With r2SCAN meta-GGA, we obtain for Fe₉HfLa₂ (space group R-3m, no. 166) a mean Bader charge (La) of 0.91 e, a mean Bader charge (Hf) of 1.54 e and a mean Bader charge (Fe) of -0.37 e. With r2SCAN meta-GGA, we obtain for Mg3Pd5Ag (space group P63/mcm) a mean Bader charge (Mg) of 1.59 e, a mean Bader charge (Pd) of -0.91 e and a mean Bader charge (Ag) of -0.25 e. With r2SCAN meta-GGA, we obtain for Al₃Pt₂Ca (space group C2/m, no. 12) a mean Bader charge (Ca) of 1.43 e, a mean Bader charge (Pt) of -3.33 e and a mean Bader charge (Al) of 1.74 e. Calculations on CaLaMgAg (space group P4mm) with r2SCAN meta-GGA yield a mean Bader charge (Ca) of 1.27 e, a mean Bader charge (La) of 0.93 e, a mean Bader charge (Mg) of -0.70 e and a mean Bader charge (Ag) of -1.50 e. With r2SCAN+rVV10, we obtain for Lu₂PoS₂ (space group Immm, no. 71) a mean Bader charge (Lu) of 1.92 e, a mean Bader charge (Po) of -1.15 e and a mean Bader charge (S) of -1.34 e. Calculations on CsSrNpBr6 (space group P-31c) with r2SCAN+U yield a mean Bader charge (Cs) of 0.89 e, a mean Bader charge (Sr) of 1.60 e, a mean Bader charge (Np) of 2.01 e and a mean Bader charge (Br) of -0.75 e. Calculations on Pb₃Lu₅ (space group P6₃/mcm, no. 193) with r2SCAN meta-GGA yield a mean Bader charge (Lu) of 1.27 e and a mean Bader charge (Pb) of -2.11 e. With r2SCAN meta-GGA, we obtain for MgCo2Ga (space group P4/mmm) a mean Bader charge (Mg) of 1.58 e, a mean Bader charge (Co) of -0.71 e and a mean Bader charge (Ga) of -0.15 e. With r2SCAN meta-GGA, we obtain for Mg₂SbN (space group P6₃/mmc, no. 194) a mean Bader charge (Mg) of 1.67 e, a mean Bader charge (Sb) of -0.85 e and a mean Bader charge (N) of -2.49 e. With r2SCAN meta-GGA, we obtain for Al₃GaLa₂ (space group Fmmm, no. 69) a mean Bader charge (La) of 1.41 e, a mean Bader charge (Ga) of -1.95 e and a mean Bader charge (Al) of -0.29 e. Calculations on AgPdV2S4 (space group P-3m1) with r2SCAN meta-GGA yield a mean Bader charge (Ag) of 0.30 e, a mean Bader charge (Pd) of 0.18 e, a mean Bader charge (V) of 1.42 e and a mean Bader charge (S) of -0.83 e. With r2SCAN meta-GGA, we obtain for LuBa₃B₉O₁₈ (space group P6₃/m, no. 176) a mean Bader charge (Ba) of 1.70 e, a mean Bader charge (Lu) of 2.30 e, a mean Bader charge (B) of 2.41 e and a mean Bader charge (O) of -1.62 e. With r2SCAN+rVV10, we obtain for AuPdBr₄ (space group P-1, no. 2) a mean Bader charge (Pd) of 0.48 e, a mean Bader charge (Au) of 0.45 e and a mean Bader charge (Br) of -0.23 e. With r2SCAN meta-GGA, we obtain for HfRh3Ga2 (space group P-3m1) a mean Bader charge (Hf) of 1.73 e, a mean Bader charge (Rh) of -0.89 e and a mean Bader charge (Ga) of 0.46 e. With r2SCAN meta-GGA, we obtain for Au₂AgPtLa₄ (space group R-3m, no. 166) a mean Bader charge (La) of 1.44 e, a mean Bader charge (Pt) of -1.87 e, a mean Bader charge (Ag) of -0.94 e and a mean Bader charge (Au) of -1.48 e. Calculations on Bi₄SeS₂ (space group R-3m, no. 166) with r2SCAN+rVV10 yield a mean Bader charge (Bi) of 0.66 e, a mean Bader charge (Se) of -0.89 e and a mean Bader charge (S) of -0.87 e.